DFT results

Q: What does scalar-relativistic Hartree-Fock give for a pair of neutral Li and In atoms in vacuum (lowest electronic state found, relative to the separated-atom limit) (remark: not checked against measurements)?
A: The pair potential V(r) at r = 1.4 Å is 8.138 eV, the pair potential V(r) at r = 1.5 Å is 5.927 eV, the pair potential V(r) at r = 1.6 Å is 4.340 eV, the pair potential V(r) at r = 1.8 Å is 2.343 eV, the pair potential V(r) at r = 2 Å is 1.166 eV and the pair potential V(r) at r = 2.2 Å is 0.341 eV.